Calculated properties

- (010)-oriented orthorhombic ZnCdO$_{2}$ surface (space group Cmc2$_{1}$, no. 36), 12.6 Å thick layer: WC electron affinity 5.08 eV
- trigonal SrBPO$_{5}$ (space group P3$_{1}$21, no. 152), neutral point defect H$_{i}$, 24-atom host supercell: MS2 theoretical widest gap near the Fermi level 2.934 eV, theoretical gap between filled and empty levels 2.934 eV
- (010)-oriented orthorhombic Au$_{2}$Rb$_{2}$SeTe surface (space group Amm2, no. 38), 7.0 Å thick layer: SG4 (remark: doubtful: the cells may differ in a second way, such as a distortion that only some of them made, so their differences needn't come from the stated change) ionization energy 4.37 eV
- tetragonal SnIn$_{4}$Ag$_{3}$Sr$_{2}$ (space group P$\bar{4}$m2, no. 115), neutral point defect Va$_{Ag}$ (5-fold site), 30-atom supercell, elemental reference states: r2SCAN+SOC (remark: doubtful: it includes the strain energy of another functional's geometry) defect formation energy 0.80 eV